First-principles data

r2SCAN gives Pb2HfTiSe6 in Pmm2 (remark: doubtful: it includes the strain energy of another functional's geometry) a formation energy of -0.94 eV/atom.

r2SCAN predicts that InGa3Al2P6 in Pm (uniaxial [010] strain of +0.5%) has an orientationally averaged effective hole mass (harmonic average) of 0.408 m0.

LDA (VWN) gives YCl3 in P63/m (-2.4% uniaxial strain along [0001]) a calculated energy gap of 3.67 eV.

SevenNet-0 (machine-learned potential) gives Cs2LiInBr6 in Fm-3m an atomic volume of 34.1 A^3/atom.

r2SCAN+rVV10 gives GeSb2Se2Te2 in R-3m (+3% biaxial strain in the (0001) plane, other dimensions held) a density of states within about 0.2 eV of the Fermi energy of 0.095 states/eV per atom.

PBE+D3(BJ) predicts that AlB3N4 in Pmm2 has an atomic volume of 9.8 A^3/atom.

PBE gives AgScSe2 in I41/amd (+2% uniaxial strain along [110], other dimensions held) a mean nearest-neighbor separation of 2.726 Å, a smallest first-neighbour distance of scandium of 2.706 Å and a longest Sc bond length in the first coordination shell of 2.786 Å.

PET-OMat-S (machine-learned potential) gives ZrTaAlC in P-3m1 a lowest ω_opt(Γ) (< 0 if imaginary) of 63.97 cm^-1.